{"compound": "In1 Li2 Pd2", "space_group": "#166", "system": "(0001) surface plane", "method": "RPBE", "remark": "on (0001), next to Li and Pd", "RPBE energy barrier for dissociative chemisorption of CO2(g) [eV]": 0.42, "RPBE energy barrier for CO2 dissociation from the molecularly adsorbed state [eV]": 1.30, "RPBE transition-state energy for CO2 dissociation [eV]": 0.42}
{"compound": "Ge4 Mg1 Ni8 Zn11", "space_group": "#44", "system": "(001) surface plane", "method": "RPBE", "remark": "on the Ni2Zn side of (001), C nearest to Ni, O to Mg", "RPBE energy barrier for dissociative chemisorption of CO2(g) [eV]": 0.54}
{"compound": "Co1 Cu12", "space_group": "#204", "system": "(110) surface plane", "method": "RPBE", "remark": "on (110), next to Cu", "RPBE energy barrier for dissociative chemisorption of CO2(g) [eV]": 1.35, "RPBE transition-state energy for CO2 dissociation [eV]": 1.35, "RPBE energy of CO2 fragments coadsorbed on neighboring sites [eV]": 1.01}
{"compound": "Ca2 Pd6 Si1", "space_group": "#166", "system": "(10-11) surface plane", "method": "RPBE", "remark": "on (10−11), C next to Pd, O to Ca and Pd", "RPBE energy barrier for dissociative chemisorption of CO2(g) [eV]": 1.02, "RPBE energy barrier for CO2 dissociation from the molecularly adsorbed state [eV]": 1.33, "RPBE transition-state energy for CO2 dissociation [eV]": 1.02, "RPBE energy of CO2 fragments coadsorbed on neighboring sites [eV]": 0.52}
{"compound": "Ga3 In8 Mg1 N8 Ni26 Pd2", "space_group": "#6", "system": "(001) surface plane", "method": "RPBE", "remark": "on the MgNi2In3 side of (001), C next to Ni, O to Mg and Ni", "RPBE energy barrier for dissociative chemisorption of CO2(g) [eV]": 0.75, "RPBE transition-state energy for CO2 dissociation [eV]": 0.75}
{"compound": "NiZn2", "space_group": "Pnma", "system": "(013) surface", "method": "RPBE", "remark": "on (013), nearest to Ni and Zn", "RPBE energy barrier for dissociative chemisorption of CO2(g) [eV]": 1.1, "RPBE transition-state energy for CO2 dissociation [eV]": 1.10, "RPBE energy of CO2 fragments coadsorbed on neighboring sites [eV]": 0.22}
{"compound": "Pt5 Sb1 Si1", "space_group": "#123", "system": "(001) surface plane", "method": "RPBE", "remark": "on (001), nearest to Pt", "RPBE energy barrier for dissociative chemisorption of CO2(g) [eV]": 1.33, "RPBE transition-state energy for CO2 dissociation [eV]": 1.33}
{"compound": "MgGeSb2", "space_group": "I-42d", "system": "(110) surface", "method": "RPBE", "remark": "on (110), nearest to Mg", "RPBE energy barrier for dissociative chemisorption of CO2(g) [eV]": 1.29}
{"compound": "Ni1 Rh2", "space_group": "#71", "system": "(110) surface plane", "method": "RPBE", "remark": "on (110), nearest to Ni and Rh", "RPBE energy barrier for dissociative chemisorption of CO2(g) [eV]": 1, "RPBE energy of CO2 fragments coadsorbed on neighboring sites [eV]": -0.31, "RPBE transition-state energy for CO2 dissociation [eV]": 1.00}
{"compound": "Al1 Cu1 Pt2", "space_group": "#139", "system": "(112) surface plane", "method": "RPBE", "remark": "on (112), C next to Pt, O to Al and Cu", "RPBE energy barrier for dissociative chemisorption of CO2(g) [eV]": 0.78, "RPBE transition-state energy for CO2 dissociation [eV]": 0.78}
{"compound": "Au4 Cu6 Pt2 Y1", "space_group": "#71", "system": "(001) surface plane", "method": "RPBE", "remark": "on the YPt2Au2 side of (001), nearest to Pt", "RPBE energy barrier for dissociative chemisorption of CO2(g) [eV]": 0.71, "RPBE energy barrier for CO2 dissociation from the molecularly adsorbed state [eV]": 1.40, "RPBE transition-state energy for CO2 dissociation [eV]": 0.71, "RPBE energy of CO2 fragments coadsorbed on neighboring sites [eV]": 0.13}
{"compound": "Fe4 Ge1 Ni15", "space_group": "#8", "system": "(001) surface plane", "method": "RPBE", "remark": "on the first side of (001), C next to Ni, O to Fe and Ni", "RPBE energy barrier for dissociative chemisorption of CO2(g) [eV]": 0.69}